Calculated properties

compound & symmetry & case & functional & remark & result \\
\hline
Ni & Fm-3m & free-standing (111) slab, 1.8 nm thick,, 9-atomic-layer film with current flowing along [10-1] at 300 K & r²SCAN on rescaled PBEsol geometries & not checked against measurements & ballistic conductance per unit width for a Fermi level shift of -0.2 eV 33.5 G₀/nm; ballistic conductance per unit width for a Fermi level shift of -0.1 eV 34.3 G₀/nm; ballistic conductance per unit width for a Fermi level shift of +0.1 eV 36.1 G₀/nm; ballistic conductance per unit width for a Fermi level shift of +0.2 eV 35.8 G₀/nm \\
Cu2Al3 & P-3m1 & free-standing (0001) slab, 0.5 nm thick,, 5-atomic-layer slab, both surfaces Al-terminated, unrelaxed spacing of 0.95 Å to the subsurface Cu layer, T = 300 K, transport along [1-100] & PBEsol on rescaled r²SCAN geometries & not checked against measurements & ballistic conductance per unit width for a Fermi level shift of -0.2 eV 7.53 G₀/nm; ballistic conductance per unit width for a Fermi level shift of -0.1 eV 7.52 G₀/nm; ballistic conductance per unit width for a Fermi level shift of +0.1 eV 6.48 G₀/nm; ballistic conductance per unit width for a Fermi level shift of +0.2 eV 5.82 G₀/nm \\
TaN & Fm-3m & free-standing 1.14 nm thick (111) film, 9 atomic layers, both faces Ta-terminated, 300 K, current along [1-21] & PBEsol on rescaled r²SCAN geometries & not checked against measurements & ballistic conductance per unit width 14.1 G₀/nm; ballistic conductance normalised to cross-sectional area 0.959 ×10¹⁵ S/m²; ballistic conductance per unit area normalised by its bulk value 0.573; (σ/τ)/(σ/τ)_bulk at equal constant τ 0.335 \\
Co & Fm-3m & free-standing 3 nm thick (111) film, 15 atomic layers, 300 K, current along [10-1] & RPBE on rescaled PBEsol geometries & not checked against measurements & ballistic conductance per unit width for a Fermi level shift of -0.2 eV 46.9 G₀/nm; ballistic conductance per unit width for a Fermi level shift of -0.1 eV 47.4 G₀/nm; ballistic conductance per unit width for a Fermi level shift of +0.1 eV 51.4 G₀/nm; ballistic conductance per unit width for a Fermi level shift of +0.2 eV 54.9 G₀/nm \\
Pd2Al3 & P-3m1 & free-standing (10-10) slab, 0.44 nm thick,, 4 atomic planes, both outermost planes Al, [1-210] transport at 300 K & PBEsol + non-self-consistent spin-orbit coupling on rescaled r²SCAN geometries & not checked against measurements; very sensitive to the Fermi level & ballistic conductance per unit width 2.77 G₀/nm; ballistic conductance normalised to cross-sectional area 0.490 ×10¹⁵ S/m²; ballistic conductance per unit area normalised by its bulk value 0.883; (σ/τ)/(σ/τ)_bulk at equal constant τ 0.568 \\
Al3Hf & I4/mmm & free-standing (112) slab, 0.94 nm thick,, Al3Ti-type (D0₂₂), 4 atomic layers, at 300 K, current direction [1-10] & PBEsol on rescaled r²SCAN geometries & not checked against measurements & ballistic conductance per unit width for a Fermi level shift of -0.2 eV 4.59 G₀/nm; ballistic conductance per unit width for a Fermi level shift of -0.1 eV 4.99 G₀/nm; ballistic conductance per unit width for a Fermi level shift of +0.1 eV 4.41 G₀/nm; ballistic conductance per unit width for a Fermi level shift of +0.2 eV 4.51 G₀/nm \\
Os2Al3 & I4/mmm & free-standing 1.76 nm thick (110) film, 8 atomic layers, 300 K, current along [1-10] & PBEsol + non-self-consistent spin-orbit coupling on rescaled r²SCAN geometries & not checked against measurements & ballistic conductance per unit width 10.9 G₀/nm; ballistic conductance normalised to cross-sectional area 0.482 ×10¹⁵ S/m²; ballistic conductance per unit area normalised by its bulk value 0.870; (σ/τ)/(σ/τ)_bulk at equal constant τ 0.438 \\
Ni2Al3 & P-3m1 & free-standing (11-20) slab, 0.8 nm thick,, 4-atomic-layer film with current flowing along [0001] at 300 K & PBEsol on rescaled r²SCAN geometries & not checked against measurements & ballistic conductance per unit width 6.63 G₀/nm; ballistic conductance normalised to cross-sectional area 0.642 ×10¹⁵ S/m²; ballistic conductance per unit area normalised by its bulk value 1.39; (σ/τ)/(σ/τ)_bulk at equal constant τ 1.19 \\
Ru2Al3 & I4/mmm & free-standing 1.86 nm thick (101) film, 31 atomic layers, both faces Al-terminated and cut 0.58 Å above the next Al layer, 300 K, current along [010] & PBEsol on rescaled r²SCAN geometries & not checked against measurements & ballistic conductance per unit width 12.6 G₀/nm; ballistic conductance normalised to cross-sectional area 0.525 ×10¹⁵ S/m²; ballistic conductance per unit area normalised by its bulk value 1.07; (σ/τ)/(σ/τ)_bulk at equal constant τ 0.721 \\
Cu3Al & Pmmn & free-standing (100) slab, 1.26 nm thick,, 6-layer slab (a shorter than b), T = 300 K, transport along [010] & PBEsol on rescaled r²SCAN geometries & not checked against measurements & ballistic conductance per unit width for a Fermi level shift of -0.2 eV 14.6 G₀/nm; ballistic conductance per unit width for a Fermi level shift of -0.1 eV 14.4 G₀/nm; ballistic conductance per unit width for a Fermi level shift of +0.1 eV 14.6 G₀/nm; ballistic conductance per unit width for a Fermi level shift of +0.2 eV 15.1 G₀/nm \\
HfN & Fm-3m & free-standing (100) slab, 0.68 nm thick,, 3-atomic-layer film with current flowing along [001] at 300 K & PBEsol + non-self-consistent spin-orbit coupling on rescaled r²SCAN geometries & not checked against measurements & ballistic conductance per unit width for a Fermi level shift of -0.2 eV 6.32 G₀/nm; ballistic conductance per unit width for a Fermi level shift of -0.1 eV 6.86 G₀/nm; ballistic conductance per unit width for a Fermi level shift of +0.1 eV 7.26 G₀/nm; ballistic conductance per unit width for a Fermi level shift of +0.2 eV 7.56 G₀/nm \\
TaP & I4_1md & free-standing (001) slab, 1.14 nm thick,, non-symmetric slab, 8 layers of atoms, tantalum-terminated upper face decorated with ordered hydrogen adatoms (9 nm⁻²), at 300 K, current parallel to the more resistive <100> axis in the film plane & PBEsol + non-self-consistent spin-orbit coupling on rescaled r²SCAN geometries & not checked against measurements & ballistic conductance per unit width 4.51 G₀/nm; ballistic conductance normalised to cross-sectional area 0.308 ×10¹⁵ S/m²; ballistic conductance per unit area normalised by its bulk value 8.63; (σ/τ)/(σ/τ)_bulk at equal constant τ 5.98 \\
ZrSi2 & Cmcm & free-standing (010) slab, 3.22 nm thick,, 21-atomic-layer slab, both surfaces Si-terminated, unrelaxed spacing of 2.14 Å to the subsurface Zr layer, T = 300 K, transport along [100] & PBEsol + non-self-consistent spin-orbit coupling on rescaled r²SCAN geometries & not checked against measurements & ballistic conductance per unit width 14.2 G₀/nm; ballistic conductance normalised to cross-sectional area 0.344 ×10¹⁵ S/m²; ballistic conductance per unit area normalised by its bulk value 1.01; (σ/τ)/(σ/τ)_bulk at equal constant τ 0.814 \\
NbP & I4_1md & free-standing (100) slab, 0.67 nm thick,, 4 layers of atoms, upper face decorated with ordered fluorine adatoms (2.6 nm⁻²), J ∥ [001], T = 300 K & PBEsol on rescaled r²SCAN geometries & not checked against measurements & ballistic conductance per unit width for a Fermi level shift of -0.2 eV 1.18 G₀/nm; ballistic conductance per unit width for a Fermi level shift of -0.1 eV 1.80 G₀/nm; ballistic conductance per unit width for a Fermi level shift of +0.1 eV 2.13 G₀/nm; ballistic conductance per unit width for a Fermi level shift of +0.2 eV 1.78 G₀/nm \\
Pt & Fm-3m & free-standing (111) slab, 1.13 nm thick,, 5 layers of atoms, upper face decorated with ordered nitrogen adatoms (7.5 nm⁻²), J ∥ [10-1], T = 300 K & PBEsol + non-self-consistent spin-orbit coupling & not checked against measurements & ballistic conductance per unit width for a Fermi level shift of -0.2 eV 16.6 G₀/nm; ballistic conductance per unit width for a Fermi level shift of -0.1 eV 16.5 G₀/nm; ballistic conductance per unit width for a Fermi level shift of +0.1 eV 13.8 G₀/nm; ballistic conductance per unit width for a Fermi level shift of +0.2 eV 12.2 G₀/nm \\
WC & P-6m2 & free-standing 0.71 nm thick (0001) film, 5 atomic layers, both faces W-terminated, with 6.8 F atoms/nm² adsorbed in an ordered layer on the top face, 300 K, current along [1-100] & PBEsol + non-self-consistent spin-orbit coupling on rescaled r²SCAN geometries & not checked against measurements & ballistic conductance per unit width for a Fermi level shift of -0.2 eV 5.14 G₀/nm; ballistic conductance per unit width for a Fermi level shift of -0.1 eV 5.24 G₀/nm; ballistic conductance per unit width for a Fermi level shift of +0.1 eV 4.98 G₀/nm; ballistic conductance per unit width for a Fermi level shift of +0.2 eV 4.87 G₀/nm \\
HfSi2 & Cmcm & free-standing (010) slab, 1.7 nm thick,, 11-atomic-layer slab, both surfaces Si-terminated, unrelaxed spacing of 2.10 Å to the subsurface Hf layer, T = 300 K, transport along [001] & PBEsol + non-self-consistent spin-orbit coupling on rescaled r²SCAN geometries & not checked against measurements & ballistic conductance per unit width for a Fermi level shift of -0.2 eV 12.9 G₀/nm; ballistic conductance per unit width for a Fermi level shift of -0.1 eV 12.3 G₀/nm; ballistic conductance per unit width for a Fermi level shift of +0.1 eV 9.87 G₀/nm; ballistic conductance per unit width for a Fermi level shift of +0.2 eV 9.75 G₀/nm \\
PdSi & Pnma & free-standing (001) slab, 1.23 nm thick,, 16-atomic-layer slab, both surfaces Si-terminated, unrelaxed spacing of 0.73 Å to the subsurface Pd layer, T = 300 K, transport along [100] & RPBE on rescaled r²SCAN geometries & not checked against measurements & ballistic conductance per unit width for a Fermi level shift of -0.2 eV 5.05 G₀/nm; ballistic conductance per unit width for a Fermi level shift of -0.1 eV 5.07 G₀/nm; ballistic conductance per unit width for a Fermi level shift of +0.1 eV 8.13 G₀/nm; ballistic conductance per unit width for a Fermi level shift of +0.2 eV 8.40 G₀/nm \\
TiAl & P4/mmm & free-standing (111) slab, 1.85 nm thick,, hkl and uvw in the 4-atom cell basis, number of atomic layers = 8, temperature 300 K, transport direction [1-10] & PBEsol on rescaled r²SCAN geometries & not checked against measurements; a lower magnetic state may have been missed; functionals differ widely on its moments & ballistic conductance per unit width for a Fermi level shift of -0.2 eV 14.8 G₀/nm; ballistic conductance per unit width for a Fermi level shift of -0.1 eV 14.8 G₀/nm; ballistic conductance per unit width for a Fermi level shift of +0.1 eV 13.6 G₀/nm; ballistic conductance per unit width for a Fermi level shift of +0.2 eV 12.4 G₀/nm \\
TaAs & I4_1md & free-standing (001) slab, 0.59 nm thick,, non-symmetric slab, 4 layers of atoms, tantalum-terminated upper face decorated with ordered hydrogen adatoms (8.4 nm⁻²), at 300 K, current parallel to the more resistive <100> axis in the film plane & RPBE on rescaled r²SCAN geometries & not checked against measurements; functionals differ widely on its moments & ballistic conductance per unit width 3.02 G₀/nm; ballistic conductance normalised to cross-sectional area 0.396 ×10¹⁵ S/m²; ballistic conductance per unit area normalised by its bulk value 9.78; (σ/τ)/(σ/τ)_bulk at equal constant τ 5.07; majority-spin ballistic conductance fraction G_maj/(G_maj + G_min) 55 %; ballistic conductance normalised by that of the bare film for the same transport direction 0.903 \\
Mo3Si & Pm-3n & free-standing (111) slab, 0.74 nm thick,, 11 atomic planes, both outermost planes Si, [10-1] transport at 300 K & DFT-r2SCAN & not checked against measurements & ballistic conductance per unit width 3.22 G₀/nm; ballistic conductance normalised to cross-sectional area 0.337 ×10¹⁵ S/m²; ballistic conductance per unit area normalised by its bulk value 0.431; (σ/τ)/(σ/τ)_bulk at equal constant τ 0.116 \\
Ta2N & P-3m1 & free-standing (0001) slab, 2.45 nm thick,, 15-atomic-layer slab, both surfaces Ta-terminated, unrelaxed spacing of 1.26 Å to the subsurface N layer, T = 300 K, transport along [1-100] & PBEsol on rescaled r²SCAN geometries & not checked against measurements & ballistic conductance per unit width 17.3 G₀/nm; ballistic conductance normalised to cross-sectional area 0.550 ×10¹⁵ S/m²; ballistic conductance per unit area normalised by its bulk value 0.789; (σ/τ)/(σ/τ)_bulk at equal constant τ 0.653 \\
MoSi2 & I4/mmm & free-standing (101) slab, 0.59 nm thick,, conduction along [010] at 300 K, slab of 6 atomic layers cleaved to leave Si 0.99 Å above the underlying Mo plane on each face, ordered array of 7.4 N adatoms per nm² on the upper face & PBEsol on rescaled r²SCAN geometries & not checked against measurements; partly reconstructed from the ideal cut; functionals differ widely on its moments & ballistic conductance per unit width 4.33 G₀/nm; ballistic conductance normalised to cross-sectional area 0.567 ×10¹⁵ S/m²; ballistic conductance per unit area normalised by its bulk value 4.82; (σ/τ)/(σ/τ)_bulk at equal constant τ 2.88; ballistic conductance normalised by that of the bare film for the same transport direction 0.844 \\
OsSi & Pm-3m & free-standing (110) slab, 1.87 nm thick,, 9-atomic-layer film with current flowing along [1-10] at 300 K & PBEsol on rescaled r²SCAN geometries & not checked against measurements & ballistic conductance per unit width for a Fermi level shift of -0.2 eV 15.3 G₀/nm; ballistic conductance per unit width for a Fermi level shift of -0.1 eV 13.7 G₀/nm; ballistic conductance per unit width for a Fermi level shift of +0.1 eV 10.2 G₀/nm; ballistic conductance per unit width for a Fermi level shift of +0.2 eV 9.27 G₀/nm \\